Simulation summary

DFT-r2SCAN predicts that AsCuNSr2 in P2_1/m has an interband contribution to ε2 at 0.5 eV of 17, an interband contribution to ε2 at 0.75 eV of 11, an interband contribution to ε2 at 1 eV of 3.6, an interband contribution to ε2 at 1.25 eV of 1.9, an interband contribution to ε2 at 1.5 eV of 2.2 and an interband contribution to ε2 at 2 eV of 5.2.
DFT-HSE06 gives AlTi2O5 in Cmcm a calculated smallest direct gap of 0.67 eV.
DFT-HSE06 predicts that F5Fe2O2 in Imma has a magnitude of the largest Fe magnetic moment within atomic spheres of 4.13 Bohr magnetons, a magnitude of the largest O magnetic moment within atomic spheres of 0.51 Bohr magnetons and a magnitude of the largest F magnetic moment within atomic spheres of 0.15 Bohr magnetons.
r²SCAN+rVV10 gives CrO6Pd2 in P-1 a ∂Eg/∂p of -10.2 meV/GPa, a calculated hydrostatic deformation potential of the gap (dE_g/dlnV) of 0.52 eV, a calculated change in the smallest direct energy gap per unit volumetric strain of 0.36 eV, a log-log slope of magnetic moment versus volume of 0.06 and an incompressibility K of 50.8 GPa.
DFT-r2SCAN predicts that Al7Mg in Fm-3m has a wavelength of the dip in R(λ) of 700 nm and a reflectance at the dip of 76 %.
r²SCAN+rVV10 predicts that BiBr6KSn in P4_2nm has a ⟨q_Bader⟩(K) of 0.84 e, a ⟨q_Bader⟩(Bi) of 1.54 e, a ⟨q_Bader⟩(Sn) of 1.24 e and a ⟨q_Bader⟩(Br) of -0.60 e.
DFT-r2SCAN gives BCuPt3 in C2/m an interband contribution to ε2 at 3 eV of 9.8 and an interband contribution to ε2 at 5 eV of 6.3.
DFT-r2SCAN predicts that B4PtRh4Y2 in Fmmm has a distance between the nearest rhodium and boron atoms of 2.09 angstrom, a distance between the nearest platinum and boron atoms of 2.16 angstrom and a distance between the nearest yttrium and boron atoms of 2.93 angstrom.
DFT-r2SCAN gives LaPdSe3Y in P2_1/m an energy separation between the two highest valence bands of 0.21 eV.
DFT-r2SCAN predicts that MgIrIn in P42/mmc has a spectral width of the hyperbolic regime of 0.00 eV and an interband ε2 averaged over 800–2500 nm of 4.3.
r²SCAN+U predicts that potassium manganese chloride (KMnCl3) in Pnma has a hole effective mass along the b axis of 7.3 m₀ and a hole effective mass along the a axis of 8.5 m₀.
DFT-r2SCAN gives Ni8Sn in I4/mmm a total spin moment (SOC included) of 3.50 μB per formula unit.
r²SCAN+rVV10 gives S4SnTa in C2/m a principal component of the electric field gradient at the tin site of 4.84 ×10²¹ V/m², an asymmetry parameter η of the Sn EFG tensor of 0.23, a principal component of the electric field gradient at the tantalum site of -11.4 ×10²¹ V/m², an asymmetry parameter η of the Ta EFG tensor of 0.37, a magnitude of the Ta quadrupole coupling constant of 874 MHz and a max. NQR freq. (Ta) of 185 MHz.
DFT-r2SCAN gives hexagonal yttrium indium oxide in P6_3cm a principal component of the electric field gradient at the indium site of -12.9 ×10²¹ V/m², an asymmetry parameter η of the In EFG tensor of 0.04, a magnitude of the In quadrupole coupling constant of 241 MHz and a max. NQR freq. (In) of 40.2 MHz.
DFT-r2SCAN gives B4NbZr in Immm a cell volume per atom of 9.7 Å³/atom.
DFT-r2SCAN gives AsBa2Ge3Pt4 in P-4m2 an interband contribution to ε2 at 3 eV of 6.9 and an interband contribution to ε2 at 5 eV of 7.8.